{"formula": "MnIn2I4", "sg": "#121", "case": "(1 1 0) surface", "xc": "r²SCAN+U+rVV10", "VBM depth below vacuum [eV]": 5.6}
{"formula": "Tl2Ba5Mn5(SO4)12", "sg": "P2", "case": "gap: own, wavelength: 589, thickness: 500", "xc": "r²SCAN+U with independent particles and r²SCAN+U's gap, at long wavelengths", "static refractive index in the independent-particle approximation": 1.71, "Δn(ω→0) in the IPA": 0.026}
{"formula": "VWMnFe3Al2", "sg": "#160", "case": "(10-11) surface, without spin polarization", "xc": "r²SCAN", "surface formation energy [J/m²]": 3.7}
{"formula": "KMgSn", "sg": "#129", "case": "without spin polarization", "xc": "r²SCAN+rVV10", "V/N [Å³/atom]": 33}
{"formula": "Zr5Ge4", "sg": "#64", "case": "Cu in dilute solid solution", "xc": "r²SCAN", "solution energy of Cu relative to its pure element [eV]": 1.24, "ΔH_sol(Cu) at saturation [eV]": 1.40, "ΔV_rel(Cu) [Å^3]": -1.1, "excess of the dissolution enthalpy at saturation over its element-referenced value [eV]": 0.16}
{"formula": "Ca3TeO6", "sg": "Pna21", "case": "no spin", "xc": "r²SCAN+rVV10", "heat of formation [eV atom⁻¹]": -2.6}
{"formula": "Mn2Ni3Ga", "sg": "#12", "xc": "r²SCAN", "incompressibility [GPa]": 160}
{"formula": "ordered inverse spinel magnesium orthostannate", "sg": "#91", "xc": "HSE06", "magnetic moment [μ_B/atom]": 0.0}